Simulation summary

| formula | symmetry | case | theory | remark | result |
|---|---|---|---|---|---|
| Fr2MnCl4 | I4/mmm, tetragonal | S_Cl (next to 1 Mn), substitution level 1/16 | DFT-PBEsol | - | net magnetic moment of the simulation cell (spin only) 1 μB; highest spin magnetic moment among all atomic sites 4.340 μB |
| C3Se2Cl4 | P21/m | neutral Cl vacancy (site 3 of 3), 36-atom cell | rVV10 | - | net magnetic moment of the simulation cell (spin only) 1 μB; highest spin magnetic moment among all atomic sites 0.300 μB |
| AgAlSSe | I2_12_12_1, orthorhombic | P_Se, substitution level 1/8 | r²SCAN+rVV10 | - | net magnetic moment of the simulation cell (spin only) 1 μB; highest spin magnetic moment among all atomic sites 0.288 μB |
| In3Ga3SSe5 | - | Zn_Ga (next to 1 In, 2 S and 1 Se) in a sheet, substitution level 1/9 | BEEF-vdW | - | net magnetic moment of the simulation cell (spin only) 1 μB; highest spin magnetic moment among all atomic sites 0.153 μB |
| ilmenite CdSnO3 | R-3, rhombohedral | neutral V_Cd, 40-atom supercell | r²SCAN+D3(BJ) | - | net magnetic moment of the simulation cell (spin only) 2 μB; highest spin magnetic moment among all atomic sites 0.187 μB |
| layered antiperovskite Li7O2Br3 | I4/mmm, tetragonal | neutral V_Br (12-fold site), 24-atom supercell | DFT-PBEsol | - | net magnetic moment of the simulation cell (spin only) 1 μB; highest spin magnetic moment among all atomic sites 0.024 μB |
| CsNa5Bi2 | P3m1 | neutral Na-on-Bi antisite (11-fold site), 32-atom cell | DFT-HSE06 | - | net magnetic moment of the simulation cell (spin only) 0.000 μB; highest spin magnetic moment among all atomic sites 0.001 μB |
| Y3VO6 | R-3, rhombohedral | N_O (site 2 of 2), substitution level 1/24 | DFT-r2SCAN | - | net magnetic moment of the simulation cell (spin only) 7 μB; highest spin magnetic moment among all atomic sites 1.671 μB |
| epsilon-Fe5Al8 | - | Mn_Al (12-fold site), substitution level 1/16 | DFT-PBEsol | doubtful | net magnetic moment of the simulation cell (spin only) 16.52 μB |
| Sr2ZrMnO6 | Fm-3m | S substituting for O, 1 in 24 | HLE16 | not the ground state | net magnetic moment of the simulation cell (spin only) 12 μB; highest spin magnetic moment among all atomic sites 3.352 μB |
| Ba3FeO4 | R-3c, rhombohedral | Cu_Fe, substitution level 1/4 | r²SCAN+rVV10 | - | net magnetic moment of the simulation cell (spin only) 13 μB; highest spin magnetic moment among all atomic sites 3.219 μB |
| Au3NbTe4 | P-43m, cubic | Cd_Au, substitution level 1/12 | PBEsol+SOC | doubtful | net magnetic moment of the simulation cell (spin only) 0.495 μB; highest spin magnetic moment among all atomic sites 0.174 μB; maximum absolute site-resolved orbital moment m_orb 0.003 μB |